First-principles data

Within r2SCAN on HSE06 geometries, a complex of hydrogen at an interstitial site and fluorine replacing oxygen in alpha-aluminum oxide (charge -1, spin 1/2, about C1 symmetry, nucleus: Al with 5 O at 1.85 to 2.13 Å, with the most spin) (remark: this charge is never the stable one; the isotropic part lacks core polarization) is found to have an isotropic ²⁷Al HFCC of 935 MHz and a b(²⁷Al) = (A_∥ − A_iso)/2 of 31.2 MHz.